formula & symmetry & theory & result \\
\hline
yttrium nickel rhodium antimonide (Y$_{3}$Ni$_{2}$RhSb$_{3}$) & No. 44 & DFT (PBEsol) & density ρ 7.39 g/cc; E$_{hull}$ (compound itself excluded from the hull) 39 meV per atom; DOS at the Fermi level 0.49 per eV per atom \\
Pd12Cu3Sb4 & P63/m & DFT (r2SCAN) & density ρ 10.89 g/cc; E$_{hull}$ (compound itself excluded from the hull) 67 meV per atom; crystal binding energy relative to isolated atoms 4.05 eV/atom; DOS at the Fermi level 0.43 per eV per atom \\